crystal; symmetry; case; functional; formation energy [eV per atom]
ordered Sn0.75Ge0.25; I-42d; -; DFT-r2SCAN; 0.02
Hf1 N6 Y5; C2/m; -; DFT-r2SCAN; -1.98
Cu2Ta4O11; C2; -; r2SCAN+U; -2.71
La1 Sr1 Tl1 Zn1; Cmcm; -; DFT-r2SCAN; -0.40
VTe4; P4/mcc; -; r2SCAN+rVV10; -0.24
WReSi2; P-6m2; -; DFT-r2SCAN; -0.12
Al4 Rh3 Ru1; Im-3m; -; DFT-r2SCAN; -1.11
H2 Ni1 Pt5; P-3m1; spin-restricted; DFT-r2SCAN; 0.07
Pt2 Te3; R-3m; -; r2SCAN+rVV10; -0.41
half-Heusler NaMgP; -; -; DFT-r2SCAN; -0.67
Au2 Ge1 S4 Zn1; P-4; -; DFT-r2SCAN; -0.36
Ba2 F1 Na1 O4 Si1; I4/mcm; -; DFT-r2SCAN; -3.07
Li6 Ni1 O7 Sc2; P-1; -; r2SCAN+rVV10; -2.51
As2 Sc2 Se1 Zr1; Immm; -; r2SCAN+rVV10; -1.59
In4Al15BAs20; P1; -; r2SCAN+rVV10; -0.50
Sc2 Se2 Te1; Immm; -; HSE06+D3; -1.76
Sc4NbP5; I4/mmm; -; DFT-r2SCAN; -1.49
Cd1 Mg1 O12 Sn4 Sr2; R3; -; DFT-HSE06; -2.00
Li3 Pt2; R-3m; -; rev-vdW-DF2; -0.48
BeGeP2; Pmc21; -; DFT-r2SCAN; -0.32
Bi1 K3 Te3; P213; -; DFT-r2SCAN; -0.96
O4 Pt2 Sr1; P42/mmc; -; DFT-r2SCAN; -1.31
B2 Fe2 W1; P42/mnm; -; DFT-r2SCAN; -0.20
Ba1 Ge1 Rb2 Te4; P21212; -; r2SCAN+rVV10; -1.09
Cd2 In3; I-43d; -; DFT-r2SCAN; 0.11
KMo2O4; P-1; -; DFT-HSE06; -1.89
Al11 Ga2 Mg1 Ni1; I4mm; -; DFT-r2SCAN; -0.08
Be1 Os1 Si1; Fdd2; -; DFT-r2SCAN; -0.52
B2 Cr1 O6 Sc1; R-3; -; r2SCAN+U; -2.95
As2 Mg3 Se4 Te2; R-3m; -; r2SCAN+rVV10; -0.80
ZrMo2N4; Pnnm; -; DFT-r2SCAN; -1.07
HgZn2S3; Imm2; -; DFT-HSE06; -0.72